DFT results

Within DFT (PBEsol), CaBi₂O₄ (No. 227) is found to have a density of 7.155 g/cm³, a mean distance to the nearest neighbour of 2.309 Å, a lattice constant a of 9.897 Å and a mean distance from the Bi site to its 6 nearest neighbours of 2.402 Å.
Within DFT (r2SCAN), Zr5CdPb3 (P63/mcm) (+1% biaxial strain in the (0001) plane) is found to have a lattice constant a of 8.967 Å, a lattice constant c of 5.969 Å, a density of 9.509 g/cm³, a mean distance to the nearest neighbour of 2.980 Å, a shortest distance from Cd to its first shell of neighbours of 2.928 Å and a longest distance from Cd to its first shell of neighbours of 2.984 Å.
Ca4Hf3TiO11 (Pm) was studied in hybrid DFT (HSE06) (remark: doubtful), where its computed smallest direct gap equals 1.203 eV.
Within PBEsol+DMFT, B2 CoGa (+1.2% uniaxial strain along [001]) is found to have a computed band gap of 0.00 eV.
Within SevenNet-0 (machine-learned potential), Nb₂V₃Fe (No. 166) (+1.6% biaxial strain in the (0001) plane) is found to have an energy relative to the unstrained cell of 4.799 meV/atom and a mean in-plane stress, positive in tension of 3.305 GPa.
Within DFT (PBEsol), Hf₂Co₆B (No. 225) (-0.75% biaxial strain in the (001) plane) is found to have a volume of 11.3 Å³/atom.
Within DFT (PBEsol), Rb₂SiH₆ (No. 225) is found to have an energy of formation of -0.22 eV/atom.
Within MACE-MPA-0 (machine-learned potential), Fe3Ni2 (P4/mmm) (+1.6% uniaxial strain along [100]) is found to have an energy relative to the unstrained cell of 2.042 meV/atom and a uniaxial stress, positive in tension of 3.467 GPa.
Within DFT (PBEsol), CuAuAgIn (No. 25) is found to have an extinction coefficient at 589 nm of 3.073 and an extinction coefficient at 193 nm of 1.546.
Within DFT (r2SCAN), La₂NiAl₄Ge₂ (No. 139) is found to have a lattice constant a of 4.258 Å, a lattice constant c of 19.97 Å, a density of 5.409 g/cm³ and a mean distance to the nearest neighbour of 2.682 Å.
C₇F₉N (No. 43) was studied in rVV10, where its energy of formation equals -1.10 eV/atom.
Within SevenNet-0 (machine-learned potential), Ag3AuIn5Sn3 (Cm) (remark: without LO-TO splitting) is found to have a top optical phonon of 132 cm-1.
Within hybrid DFT (HSE06), Ba₂Sc₂O₅ (No. 55) (at 4 GPa) is found to have an onset of strong absorption (10 per μm) of 6.021 eV, a reflectance at 589 nm of 10.54 %, a refractive index at 589 nm of 1.962, an extinction coefficient at 589 nm of 0.000, a refractive index at 193 nm of 2.571 and an extinction coefficient at 193 nm of 0.271.
W3Mo2N5 (Cm) was studied in DFT (r2SCAN), where its shortest distance from N to its first shell of neighbours equals 2.147 Å and its longest distance from N to its first shell of neighbours equals 2.252 Å.
Within DFT (PBEsol), CdSnO₃ (No. 148) (R-3 order with 62% unlike pairs) is found to have an energy of formation of -1.37 eV/atom.
Within MACE-MPA-0 (machine-learned potential), MgHfTiO5 (Cmc21) (+1.6% biaxial strain in the (001) plane) is found to have an energy relative to the unstrained cell of 6.176 meV/atom and a mean in-plane stress, positive in tension of 4.775 GPa.